r2SCAN gives Ge substituting for N in CdCN2 in R-3m (1 in 16) a net spin moment of the cell of 1 μB and a largest spin moment on one atom of 0.089 μB.

LDA predicts that a neutral iodine vacancy (2-fold site) in a sheet of yttrium iodide (32-atom simulation cell) has a net spin moment of the cell of 0.999 μB and a largest spin moment on one atom of 0.471 μB.

r2SCAN predicts that tellurium incorporated on the iodine sublattice (site 1 of 2) in Pb₂KRbI₆ in No. 146 (sublattice concentration 1/18) has a net spin moment of the cell of 1 μB and a largest spin moment on one atom of 0.659 μB.

r2SCAN gives selenium incorporated on the iron sublattice in FeLa₂LiO₆ in No. 148 (sublattice concentration 1/4) (remark: not the ground state) a net spin moment of the cell of 8 μB and a largest spin moment on one atom of 2.221 μB.

vdW-DF gives the neutral fluorine interstitial in Zn₄CdMg₂O₇ in No. 8 (28-atom simulation cell) (remark: doubtful: the moment doesn't fit the electron count, so bands are partly filled on this k-mesh) a net spin moment of the cell of 0.897 μB and a largest spin moment on one atom of 0.145 μB.

PBEsol predicts that a neutral aluminum vacancy (site 1 of 2) in Al₃Sc₄N₇ in No. 12 (42-atom simulation cell) (remark: doubtful) has a net spin moment of the cell of 0.163 μB and a largest spin moment on one atom of 0.026 μB.

TASK gives cadmium incorporated on the titanium sublattice in RuTiO₃ in No. 11 (sublattice concentration 1/8) a net spin moment of the cell of 2 μB and a largest spin moment on one atom of 0.935 μB.

r2SCAN predicts that titanium incorporated on the magnesium sublattice (3-fold site) in low-pressure magnesium boron nitride (sublattice concentration 1/24) (remark: doubtful: the moment doesn't fit the electron count, so bands are partly filled on this k-mesh) has a net spin moment of the cell of 1.375 μB and a largest spin moment on one atom of 0.793 μB.

HLE16 predicts that indium incorporated on the silicon sublattice (site 1 of 2) in kyanite (Al₂SiO₅) in No. 2 (sublattice concentration 1/4) has a net spin moment of the cell of 1 μB and a largest spin moment on one atom of 0.480 μB.

HSE06 gives a neutral tellurium vacancy (4-fold site) in Cs₂Te₃ in No. 71 (35-atom simulation cell) (remark: doubtful) a net spin moment of the cell of 2 μB.

v2-sregTM gives a neutral yttrium vacancy (site 1 of 2) in sodium yttrium oxide in No. 15 (32-atom simulation cell) a net spin moment of the cell of 3.012 μB and a largest spin moment on one atom of 0.398 μB.

r2SCAN gives manganese incorporated on the cadmium sublattice (next to 3 S and 1 Te) in Cd₃S₂Te in No. 8 (sublattice concentration 1/15) a net spin moment of the cell of 5 μB and a largest spin moment on one atom of 4.378 μB.

r2SCAN gives tin incorporated on the antimony sublattice in VSbO₅ in No. 15 (sublattice concentration 1/4) a net spin moment of the cell of 1 μB and a largest spin moment on one atom of 0.315 μB.

BEEF-vdW predicts that P substituting for O in RbAgO2 in C2/c (1 in 16) has a net spin moment of the cell of 1 μB and a largest spin moment on one atom of 0.372 μB.

r2SCAN gives molybdenum incorporated on the aluminum sublattice (13-fold site) in Al₂Fe₃Si₃ in No. 2 (sublattice concentration 1/8) (remark: doubtful) a net spin moment of the cell of 1 μB and a largest spin moment on one atom of 0.975 μB.

r2SCAN+rVV10 gives selenium incorporated on the gallium sublattice (site 1 of 2) in hexagonal gallium(III) sulfide (sublattice concentration 1/12) a net spin moment of the cell of 1 μB and a largest spin moment on one atom of 0.233 μB.

MS0 gives neutral interstitial tantalum in NbTaLa₂O₈ in No. 5 (24-atom simulation cell) a net spin moment of the cell of 1 μB and a largest spin moment on one atom of 0.250 μB.

PBEsol predicts that antimony incorporated on the selenium sublattice in Al₂HgSeTe₃ in No. 1 (sublattice concentration 1/5) (remark: doubtful) has a net spin moment of the cell of 0.062 μB and a largest spin moment on one atom of 0.015 μB.

AM05 gives zinc incorporated on the molybdenum sublattice (site 2 of 2) in β′-molybdenum(VI) oxide in No. 14 (sublattice concentration 1/8) a net spin moment of the cell of 4 μB and a largest spin moment on one atom of 1.384 μB.

PBEsol gives germanium incorporated on the gallium sublattice in Al₂GaBN₄ in No. 82 (sublattice concentration 1/5) (remark: doubtful) a net spin moment of the cell of 0.327 μB and a largest spin moment on one atom of 0.004 μB.

TM predicts that indium incorporated on the tin sublattice (site 1 of 2) in PtSn₂TiSe₈ in No. 156 (sublattice concentration 1/6) (remark: doubtful) has a net spin moment of the cell of 0.127 μB and a largest spin moment on one atom of 0.041 μB.

PBEsol predicts that a neutral uranium vacancy in cesium uranate in No. 65 (28-atom simulation cell) has a net spin moment of the cell of 6 μB.

GAM predicts that platinum incorporated on the copper sublattice in Cu₂SrO₂ in No. 141 (sublattice concentration 1/12) has a net spin moment of the cell of 0.928 μB and a largest spin moment on one atom of 0.300 μB.

PBEsol predicts that P substituting for S (site 1 of 2) in GaAlS3 in R32 (1 in 24) has a net spin moment of the cell of 1 μB and a largest spin moment on one atom of 0.303 μB.

HSE06 gives Mn substituting for Cu in Mg6LaCu2 in P4/mmm (25% Mn) a net spin moment of the cell of 3.802 μB and a largest spin moment on one atom of 4.314 μB.

r2SCAN gives Cd substituting for Cu in Cu2SiS3 in Cmc21 (1 in 12) a net spin moment of the cell of 1 μB and a largest spin moment on one atom of 0.205 μB.

r2SCAN gives a neutral strontium-on-potassium antisite in Cr₂SrK₂O₈ in No. 166 (26-atom simulation cell) (remark: doubtful: the cell's symmetry or starting geometry may have kept it from a lower structure) a net spin moment of the cell of 1 μB and a largest spin moment on one atom of 0.450 μB.

r2SCAN+rVV10 gives Ga substituting for C in SrMgC2O6 in R-3 (1 in 8) a net spin moment of the cell of 1 μB and a largest spin moment on one atom of 0.171 μB.

PBEsol gives hydrogen incorporated on the oxygen sublattice in GaCrB₂O₆ in No. 148 (sublattice concentration 1/24) a net spin moment of the cell of 13 μB and a largest spin moment on one atom of 3.461 μB.

r2SCAN gives a neutral thallium vacancy in TlGeF₂Br in No. 2 (30-atom simulation cell) a net spin moment of the cell of 1 μB and a largest spin moment on one atom of 0.187 μB.

PBEsol predicts that copper incorporated on the magnesium sublattice in MnLa₂MgO₆ in No. 148 (sublattice concentration 1/4) (remark: doubtful) has a net spin moment of the cell of 11 μB and a largest spin moment on one atom of 2.475 μB.

LDA predicts that Sb substituting for Mg in MgCu2SiS4 in Pmn21 (1 in 4) has a net spin moment of the cell of 1 μB and a largest spin moment on one atom of 0.679 μB.